Computed values

compound, space group, case, functional, remark, result
amorphous indium gallium zinc oxide with an atomic ratio of In:Ga:Zn = 3:1:2, -, "O atom (neighbours Ga at 1.89 Å (which has 4 O), Zn at 1.95 Å (4 O), Ga at 1.95 Å (5 O); 2.87 Å from the defect) at an O vacancy (charge +2; the missing O was bonded to 1 In, 1 Ga and 2 Zn; nearest metals Zn at 2.6 Å, Zn at 2.9 Å, Ga at 3.1 Å, In at 3.1 Å and In at 3.4 Å)", HSE06 on r2SCAN geometries, such values missed their lab check; a learned potential made the glass; includes a lasting rearrangement of the glass, ¹⁷O quadrupolar coupling constant C_Q 6.38 MHz; electric field gradient asymmetry parameter 0.41
InGaZnO4, P2/m, "P on O's site, with its cations ordered, on the O site with 2 Ga + 2 Zn neighbours at a mean 2.03 Å, net spin 0 μB at charge +1 and 1 μB at charge 0, in a metastable form at charge +1", HISS, one charge is never the lowest (negative U); such values missed their lab check, "vertical defect-to-conduction-band transition energy, initial charge 0 2.94 eV; vertical emission energy for radiative capture of a hole by the defect in charge state 0 1.10 eV"
SiF2Br⁺ + Br + 2e⁻ channel in electron ionization of gaseous SiF2Br2, -, -, CCSD(T)//ωB97X-D3(BJ), not checked against measurements, thermodynamic energy threshold E_thr at 0 K 12.44 eV
the gas-phase ion-pair formation e⁻ + AlMe2(NEtMe) → AlMe(NEtMe)⁺ + CH3⁻ + e⁻, -, -, ωB97M-V//ωB97X-D3(BJ), not checked against measurements, thermodynamic energy threshold E_thr at 0 K 9.37 eV
"thermally driven ALD of RuSi (pulse order: Ru(CO)5, SiH4) on the CsCl-type RuSi(110) surface terminated by ruthenium and silicon", -, "doses: 10 Pa for 2 s then 100 Pa for 10 s, with 5 s purges", a mean-field microkinetic model on r2SCAN+rVV10//rev-vdW-DF2 (worse than guessing on published processes), "this model missed its lab check; growth from the precursor alone may be false; the model has no sink for the precursor's carbon, so any that stays limits growth; unlimited, CVD-like growth from an endless supply of gas, off the film's composition, with solid C favoured", net growth per cycle (GPC) of Ru at 200 °C 78 atoms/nm²; net growth per cycle (GPC) of Si at 200 °C 120 atoms/nm²; net growth per cycle (GPC) of Ru at 300 °C 7100 atoms/nm²; net growth per cycle (GPC) of Si at 300 °C 11000 atoms/nm²; net growth per cycle (GPC) of Ru at 400 °C 130000 atoms/nm²; net growth per cycle (GPC) of Si at 400 °C 200000 atoms/nm²
lone Sn ad-atom on Mo(110), -, -, transition-state theory on r2SCAN+rVV10, this method missed its lab check on barriers, "rate constant k_hop(25 °C) per path, easiest direction 48000 s⁻¹; rate constant k_hop(100 °C) per path, easiest direction 1.6e+06 s⁻¹; rate constant k_hop(250 °C) per path, easiest direction 9.1e+07 s⁻¹; rate constant k_hop(400 °C) per path, easiest direction 8.5e+08 s⁻¹"
gaseous GaMe(CF3), -, name: methyl(trifluoromethyl)gallium, ωB97M-V without VV10//ωB97X-D3(BJ), not checked against measurements, average static electronic dipole polarizability 9.51 Å³
splitting of an adsorbed O2 molecule into 2 O adatoms on Ru(10-15), -, -, rev-vdW-DF2, not checked against measurements, ΔE of reaction with adsorbates at infinite separation -3.57 eV
the reaction IrCl(CO)2* → Ir(CO)2* + Cl* on Al/Ir-terminated IrAl(110), -, -, optB88-vdW//rev-vdW-DF2, this method puts whole depositions too far uphill, ΔE of reaction with adsorbates at infinite separation -0.42 eV
AlBrI adsorbed at the Al-terminated γ-TiAl(110) surface, -, -, rev-vdW-DF2, -, net adsorbate charge (Bader partitioning of the electron density) -0.78 e; ΔΦ (after minus before adsorption) at one adsorbate per 1.37 nm² 0.27 eV; highest harmonic vibrational frequency of the adsorbate 328 cm⁻¹
amorphous In-Zn oxide (In:Zn = 1:1), -, "O atom (of a hydroxyl; neighbours Zn at 1.96 Å (which has 5 O), Zn at 2.05 Å (4 O), In at 2.25 Å (5 O); H at 0.976 Å; 0.98 Å from the defect) at interstitial H (charge +1; as a hydroxyl; nearest metals Zn at 2.3 Å, Zn at 2.5 Å, In at 2.7 Å, Zn at 2.7 Å and In at 2.9 Å)", LAK with a full core hole on r2SCAN geometries, such values missed their lab check; a learned potential made the glass; includes a lasting rearrangement of the glass, O K-edge onset energy relative to that of the same atom in the defect-free cell 2.07 eV; change in oxygen K-edge X-ray absorption centroid energy from that of the same atom without the defect 0.98 eV
the sublimation 1/2 Al2(dmae)2(Me)4(s) → AlC6H16NO(g), -, "molecular crystal, space group Pccn, 4 formula units per primitive cell, hypothetical packing copied from the In analogue", rev-vdW-DF2, this method missed its lab check on differences between like compounds; this functional's sublimation energies depend on the pseudopotentials, vibrationless sublimation energy Δ_subE at 0 K 132.7 kJ/mol; subl. enthalpy (298 K) 126.8 kJ/mol
"BCl3/a-Si2N2O (surface groups per nm²: 1.7 NH2, 3.4 OH, 3.4 NH)", -, 0.85 intact molecules per nm², RPBE-D3//r2SCAN+rVV10, "not checked against measurements; one small patch, and a learned potential made the glass; the surface is metastable, as it has a lower form; a bond of the surface opens", adsorption energy (negative if bound) -1.27 eV
bilayer of α-In2Se3-type Ga2Se3 (fourfold side up) on α-In2Se3-type Ga2Se3 (fourfold side down) midway between AbBcA BcAaB and AbBcA CaBbC stacking, -, "bottom-up stacking notation, uppercase anions", rev-vdW-DF2, not checked against measurements; sensitive to the choice of valence shells, energy relative to AbBcA BcAaB stacking 25.79 meV per unit cell; d_int (distance between the layers' facing atomic planes) 3.218 angstrom
bare RuAl(110) surface, -, "N atom (bonded to H and 2 C, and to Al of the surface) of intact adsorbed pyrrole, coverage = 1.00/nm2", r2SCAN ΔSCF on r2SCAN+rVV10 geometries, "its lab check passed, but had no case like this", "N 1s binding energy (referenced to the Fermi level, calibrated to one measured line) 399.62 eV"
ytterbium-doped tetragonal ZrO2 (space group P42/nmc) with Yb on 18.8% of its cation sites and compensating vacancies on 4.69% of its O sites, -, "0 GPa, Zr26Yb6O61 quasirandom supercell, single configuration", r2SCAN+rVV10, not checked against measurements; nearer to cubic than to tetragonal, mean optical dielectric constant 4.87
aqueous cleavage of the Si-O bond of Si(C2H5)(OH)2-OSiH3 (a cluster model of a low-k film or a silane's monolayer) by F⁻, -, "with 3 extra explicit water molecules and 1 M etchant, via an associative route", ωB97M-V/SMD//B3LYP-D4, this method missed its lab check, "overall free-energy barrier ΔG‡ (25 °C, largest climb from the reactants or any earlier minimum) 67.7 kJ/mol; lg(k/s⁻¹) per bond from Eyring theory at 25 °C and c(etchant) = 1 mol/L 0.9; log10 of the dilute-limit bimolecular TST rate constant per bond in M⁻¹ s⁻¹ at 25 °C 0.9"
aqueous cleavage of the Si-O bond of Si(OSi(OH)3)2(OH)-OSi(OH)3 (a cluster model of SiO2) by OH⁻, -, "with 3 extra explicit water molecules and 1 M etchant, via an associative route", B3LYP-D4/C-PCM, this method missed its lab check, increase in Gibbs energy at 25 °C across the pair of points setting the barrier in ωB97M-V 75.6 kJ/mol
polar orthorhombic Hf0.5Zr0.5O2(111) thin film (space group Pca2_1) with silver (111) top and bottom electrodes shorted together, -, "6 cation layers thick, ordered alloy, fcc Ag strained to match the film, abrupt interfaces, single domain, polarization relative to cubic fluorite", LDA on r2SCAN+rVV10 geometries, the same calculation in HSE06 missed its lab check; the electrode is strained by up to 6.6%; an electrode reconstructed, Φn (P pointing away from the interface) 1.43 eV; electron barrier height for polarization directed toward the interface 0.78 eV; φBp at the interface where P points from the electrode into the film 2.54 eV; φBp at the interface where P points from the film into the electrode 3.19 eV
silicon nitride wet-etch step in which aqueous HF with acetic acid breaks the Si-N bond of the model cluster Si(NH2)3-NH2, -, "extra explicit H2O: 3, etchant: 1 mol/L, preassociated, mechanism: associative, path: alternative to lowest found", PBE0-D3(BJ)/SMD//B3LYP-D4, this method missed its lab check; ωB97M-V's Si-N barriers are far below those from measured etch rates, "overall free-energy barrier ΔG‡ (25 °C, largest climb from the reactants or any earlier minimum) 41.4 kJ/mol"
SrZn11, I41/amd, r2SCAN structure, DFT-HSE06, -, Fermi velocity averaged over the Fermi surface 9.36 ×10⁵ m/s
HfCl4 on the 0.5 ML threefold-O (2×1) precovered W(110) surface, -, "coverage 0.88 per nm², reacted: split into HfCl3 (on O and W) and Cl (on W), 1 Hf-Cl bond opened", r2SCAN+rVV10, not checked against measurements; other products may be lower, "reaction energy for chemisorption from the gas, with reaction at the surface (negative = exothermic) -2.46 eV"
the gas-phase dissociative ionization e⁻ + Co(O)H2 → Co(O)H⁺ (rearranged) + H + 2 e⁻, -, -, B2GP-PLYP-D3(BJ)//ωB97X-D3(BJ), "not checked against measurements; the double hybrid and the other functionals disagree; spin-contaminated; a species has a lower, rearranged form; the neutral has a lower form", thermodynamic energy threshold E_thr at 0 K 7.01 eV
gas-phase reaction Mo(O)H4 → Mo(O)H3 + H, -, -, ωB97M-V//PBE0-D3(BJ), not checked against measurements; a structure keeps a stray imaginary mode, BDE_298 256.6 kJ/mol; ΔGr at 298 K and 1 bar 218 kJ/mol; ΔGr at 500 K and 1 bar 191 kJ/mol; ΔGr at 700 K and 1 bar 163 kJ/mol
"Yb-substituted GaN in the layered hexagonal phase, kept flat, with Yb at 8.33% cation-site occupancy", -, "0 GPa, Ga44Yb4N48 quasirandom supercell, single configuration", DFT-PBEsol, not checked against measurements, cell length a 3.364 angstrom; c-axis lattice constant 4.698 angstrom
wurtzite AlN, -, (0001) film at 0% biaxial strain, DFT (LDA), not checked against measurements, cell length a 3.088 angstrom; c-axis lattice constant 4.944 angstrom
"a rearranged form of fluorinated monoclinic ZrO2(-111), with F, after adsorbing 3.0 HF per nm²", -, 1.33 nm² cell, r2SCAN+rVV10, "a rebuilt layer, which a real surface needn't reach", mean Bader charge (added F bonded to 1 H and 1 Zr) -0.74 e; mean F-Zr bond length (added F bonded to 1 H and 1 Zr) 2.263 Å; mean F-H bond length (added F bonded to 1 H and 1 Zr) 1.012 Å
gas-phase dissociation Ir(PMe3) → Ir + PMe3, -, -, ωB97M-V//ωB97X-D3(BJ), "not checked against measurements; includes a large, rough spin-orbit shift", bond dissociation energy D_0 2.54 eV
α-alumina, "R-3c, No. 167", "sulfur substituting for oxygen, charge state 0, orientational average", PBEsol (partly with r2SCAN force constants) + T-matrix and Boltzmann transport, the same calculation in r2SCAN missed its lab check, "lattice thermal conductivity κL (300 K, 1e17 defects/cm³) 36.5 W/(m·K); phonon heat conductivity for 1 × 10¹⁸ defects per cubic centimetre at 300 K 36.4 W/(m·K); κph (T = 300 K, n_def = 1 × 10¹⁹ cm⁻³) 35.7 W/(m·K); phonon thermal conductivity at 300 K and a defect density of 1 × 10²⁰ cm⁻³ 31.2 W/(m·K); lattice thermal conductivity κL (300 K, 1e21 defects/cm³) 19.5 W/(m·K)"
H_i in a-In-Ga-Zn-O (In:Ga:Zn = 1:1:2), -, "162-atom cell, configuration 8, Fermi energy at the conduction band edge, ½H2 reference", DFT-HSE06, a learned potential made the glass; not checked against measurements, "formation energy of the energetically most favourable site, charge +1 -0.86 eV; formation energy at the most stable site in charge state -1 (hydride only at charge -1) 0.65 eV"
gaseous NbF5(AsH3)⁻, -, "doublet, anion of: (arsine)pentafluoroniobium", ωB97X-D3(BJ), -, highest F Hirshfeld spin population 0.06; Hirshfeld spin population on the arsine ligand 0.04
reaction of adsorbed H2O with adsorbed Cl to form adsorbed HCl and adsorbed OH on the Si-terminated (111) surface of TiSi2 in the C54 structure, -, -, rev-vdW-DF2, this method missed its lab check, transition-state energy relative to the separately adsorbed reactants 0.34 eV